1. rhombohedral Zr2Al2Si2C5 (R-3m), Ge_C defect (4-fold site), 1 in 15: DFT-r2SCAN a-axis lattice constant 3.318 Å, lattice parameter c 41.77 Å, mean dopant-site bond length (CN = 4) 2.282 Å, volume change per atom 5.211 %
2. tetragonal Y2IrNi3Ga4 (P-4m2): DFT-PBEsol a-axis lattice constant 4.017 Å, lattice parameter c 9.972 Å
3. monoclinic MgZrTiO5 (Cm): DFT-r2SCAN a-axis lattice constant 10.09 Å, length of lattice vector b 3.836 Å, lattice parameter c 10.26 Å
4. zincblende Si0.5Ge0.5, Cu_Si defect, 1 in 27: DFT-r2SCAN a-axis lattice constant 5.542 Å, mean dopant-site bond length (CN = 4) 2.360 Å, volume change per atom -0.183 %
5. spinel zinc gallium oxide, Re_Zn defect, 1 in 4: DFT-r2SCAN a-axis lattice constant 8.412 Å, mean dopant-site bond length (CN = 4) 2.017 Å, volume change per atom 3.047 %
6. rhombohedral Zr3NbTe8 (R-3m), Ta_Nb defect, 1 in 4: r²SCAN+D3(BJ) a-axis lattice constant 7.785 Å, lattice parameter c 21.01 Å, mean dopant-site bond length (CN = 6) 2.816 Å, volume change per atom 0.022 %
7. tetragonal Pt3Al (P4/mbm), Sc_Al defect, 1 in 8: DFT-r2SCAN a-axis lattice constant 5.520 Å, lattice parameter c 7.796 Å, mean dopant-site bond length (CN = 10) 2.789 Å, volume change per atom 0.688 %
8. cubic Ga4PBi3 (P-43m): DFT-r2SCAN a-axis lattice constant 6.120 Å, theoretical density 6.788 g/cm3, avg. NN distance rNN 2.556 Å, average distance from Bi to its 4 nearest neighbors 2.720 Å
9. tetragonal Sn2TiO4 (P4_2/mbc), Ga_Sn defect, 1 in 8: DFT-HSE06 a-axis lattice constant 8.484 Å, lattice parameter c 5.915 Å, mean dopant-site bond length (CN = 3) 1.908 Å, volume change per atom -1.322 %
10. trigonal GeBiTe3 (P-31m), Se_Te defect, 1 in 18: r²SCAN+D3(BJ) a-axis lattice constant 7.333 Å, lattice parameter c 7.434 Å, mean nearest-neighbor distance dNN of the dopant site 2.373 Å, volume change per atom -0.892 %
11. tetragonal TaP (tantalum monophosphide) (I4_1md): DFT-r2SCAN a-axis lattice constant 3.321 Å, lattice parameter c 11.41 Å; vs lab value: a = 3.318, c = 11.347 Å (body-centered tetragonal)
12. Au2Ag3Zn6, (001) film, about 10 Å thick (on the ordered crystal's own axes): DFT-PBEsol a-axis lattice constant 2.802 Å, length of lattice vector b 12.68 Å, avg. NN distance rNN 2.594 Å, thickness d from the bottommost to the topmost atom 7.891 Å
13. orthorhombic Ag2SnSe3 (Fdd2): DFT-PBEsol a-axis lattice constant 8.491 Å, length of lattice vector b 25.66 Å, lattice parameter c 11.81 Å
14. tetragonal AuCl (aurous chloride) (I4_1/amd), Ag_Au defect, 1 in 16: DFT-r2SCAN a-axis lattice constant 6.883 Å, lattice parameter c 8.665 Å, mean dopant-site bond length (CN = 2) 2.401 Å, volume change per atom -0.353 %
15. rhombohedral Zr2VFe3 (R-3m), Sc_Zr defect, 1 in 8: DFT-r2SCAN (remark: doubtful) a-axis lattice constant 5.097 Å, lattice parameter c 12.27 Å, mean dopant-site bond length (CN = 16) 3.002 Å, volume change per atom -0.183 %
16. clinopyroxene magnesium metagermanate, B_Ge defect, 1 in 8: DFT-HSE06 a-axis lattice constant 9.509 Å, length of lattice vector b 8.965 Å, lattice parameter c 5.109 Å, mean dopant-site bond length (CN = 4) 1.501 Å, volume change per atom -2.257 %
17. monoclinic Bi2Se3O10 (C2/c), Cd_Bi defect, 1 in 4: DFT-HSE06 a-axis lattice constant 15.76 Å, length of lattice vector b 7.845 Å, lattice parameter c 8.058 Å, mean dopant-site bond length (CN = 7) 2.420 Å, volume change per atom -0.938 %
18. monoclinic RbTlIn2I4 (P2/m), Hg_Tl defect, 1 in 4: DFT-r2SCAN a-axis lattice constant 8.741 Å, length of lattice vector b 5.047 Å, lattice parameter c 8.588 Å, mean dopant-site bond length (CN = 6) 3.839 Å, volume change per atom -0.650 %
19. Hf3Zr3NbN8 (R-3m): DFT-PBEsol a-axis lattice constant 6.332 Å, lattice parameter c 15.56 Å
20. trigonal YNiIn (P31m): DFT-r2SCAN a-axis lattice constant 7.437 Å, lattice parameter c 3.758 Å
21. UPS (P4/nmm), Cl substituting for S, 1 in 8: DFT-PBEsol a-axis lattice constant 3.721 Å, lattice parameter c 7.783 Å, mean dopant-site bond length (CN = 5) 2.776 Å, volume change per atom 0.801 %
22. Si6GeSn5 (Cm), Mg substituting for Sn (site 3 of 5), 1 in 15: DFT-r2SCAN a-axis lattice constant 11.70 Å, length of lattice vector b 4.000 Å, lattice parameter c 14.22 Å, mean dopant-site bond length (CN = 4) 2.687 Å, volume change per atom -0.914 %
23. SrPdAgSi2 (I-4m2): DFT-r2SCAN a-axis lattice constant 4.375 Å, lattice parameter c 10.04 Å
24. Ti3Se4 (P63/m), Hf substituting for Ti, 1 in 12: DFT-r2SCAN a-axis lattice constant 9.913 Å, lattice parameter c 3.599 Å, mean dopant-site bond length (CN = 6) 2.647 Å, volume change per atom 1.286 %
25. rhombohedral Mg2Hf2Pt3 (R3m), Ag_Mg defect (13-fold site), 1 in 8: DFT-r2SCAN a-axis lattice constant 4.522 Å, lattice parameter c 21.97 Å, mean dopant-site bond length (CN = 13) 2.993 Å, volume change per atom 0.209 %
26. Cu2InMnSe4 (I-42m), Ni substituting for Mn, 1 in 4: DFT-r2SCAN a-axis lattice constant 5.712 Å, lattice parameter c 11.31 Å, mean dopant-site bond length (CN = 4) 2.354 Å, volume change per atom -1.360 %
27. monoclinic Ca2Nb3O8 (C2/m): DFT-r2SCAN a-axis lattice constant 11.69 Å, length of lattice vector b 6.126 Å, lattice parameter c 5.189 Å
28. cubic ZrNbW4 (F-43m), Fe_W defect, 1 in 16: DFT-r2SCAN a-axis lattice constant 7.512 Å, mean dopant-site bond length (CN = 6) 2.598 Å, volume change per atom -1.636 %
29. tetragonal InGaAl2N4 (P-42c), C_N defect, 1 in 16: DFT-r2SCAN a-axis lattice constant 4.573 Å, lattice parameter c 9.103 Å, mean dopant-site bond length (CN = 4) 2.035 Å, volume change per atom 0.960 %
30. Ba3HfTi2O9 (P-3m1), Ga substituting for Ti, 1 in 6: DFT-r2SCAN a-axis lattice constant 5.735 Å, lattice parameter c 7.032 Å, mean dopant-site bond length (CN = 6) 2.035 Å, volume change per atom 0.289 %
31. alpha-nickel(II) molybdate, Si_Ni defect (site 2 of 2), 1 in 4: DFT-r2SCAN (remark: doubtful) a-axis lattice constant 9.310 Å, length of lattice vector b 8.660 Å, lattice parameter c 7.680 Å, mean dopant-site bond length (CN = 6) 1.829 Å, volume change per atom -3.491 %
32. cubic TaNbMoCr (F-43m), substitutional vanadium impurity at the molybdenum site, 1 in 8: DFT-r2SCAN a-axis lattice constant 6.303 Å, mean dopant-site bond length (CN = 8) 2.723 Å, volume change per atom -0.451 %